Computed values

| crystal | symmetry | system | theory | remark | isotropic hyperfine coupling A_iso of the ⁷³Ge nucleus [MHz] | ⁷³Ge axial hyperfine parameter b (defined by A∥ = a + 2b) [MHz] |
|---|---|---|---|---|---|---|
| diamond-cubic Ge | Fd-3m | Ga on Ge's site next to N on Ge's site, at the measured lattice, charge -1, spin 1/2, about C3v symmetry, nucleus: Ge with 4 Ge at 2.44 to 2.50 Å, 2.5 Å from the atom with the most spin, mean of 6 alike | DD-PBE0 on HSE06 geometries | the cell is far too small for this state; sensitive to the k-mesh; rough, as it's sensitive to the k-mesh; the isotropic part lacks core polarization | -12.8 | -0.57 |